DFT results

Within rev-vdW-DF2, the band of the O-H stretch of weakly hydrogen-bonded OH bonded to Si (the lower in wavenumber of 2 such; one mode per cell) at the reacting site before the step O-HfCl3* + O → O-HfOCl2* + Cl (earlier: HfCl4 binds at O-H and loses Cl as HCl) on α-cristobalite SiO2(101) with 4.9 single silanols per nm² (1.6 nm² cell) (remark: such values missed their lab check in r2SCAN+rVV10) is found to have a harmonic frequency of 3555 1/cm.